Computed values

v2-sregTM run on IrRu2(10-10) slab (P-3m1), 9.4-Å-thick slab finished: density of electronic states g(E) within roughly 0.2 eV on either side of the Fermi level = 1.347 states/eV per atom